Computed values

Q: What does BEEF-vdW give for the point defect Ge<sub>Si</sub> in Pd<sub>4</sub>SiP (Fddd, No. 70) (1 in 4)?
A: The electronic density of states near the Fermi level (within about 0.4 eV) is 0.579 states/eV per atom.

Q: What does mTASK give for the point defect Cr<sub>Zn</sub> in zinc metagermanate ilmenite (1 in 8)?
A: The theoretical HOMO-LUMO energy gap ΔE<sub>HL</sub> is 0.000 eV.

Task: estimate the HSE06 result for a (0 0 1)-oriented surface of beryllium diphosphide (BeP<sub>2</sub>) (C2/c, No. 15) (11.2 Å film).
Answer: theoretical lowest direct bandgap 1.503 eV

Q: What does HSE06 give for a (11-20)-oriented surface of rhombohedral lanthanum cobalt manganite (5.5 Å film)?
A: The theoretical band-gap energy is 1.76 eV.

Q: What does r2SCAN give for the (010) surface of CsAuS (Cmcm) (8.4 Å film)?
A: The ionization energy is 3.95 eV.

Task: estimate the r2SCAN result for Sn<sub>6</sub>SSe<sub>5</sub> (C2/m, No. 12).
Answer: formation enthalpy -0.41 eV per atom

Task: estimate the PBEsol result for Ti substituting for Zr in Sr2ZrAlO6 (Fm-3m) (1 in 4) (remark: doubtful).
Answer: substitution energy 0.40 eV

Task: estimate the SevenNet-l3i5 (machine-learned potential) result for the neutral point defect O<sub>i</sub> in LaIrSbO<sub>6</sub> (P312, No. 149) (27-atom cell, from the pure elements).
Answer: defect formation enthalpy ΔH<sub>f</sub> 1.19 eV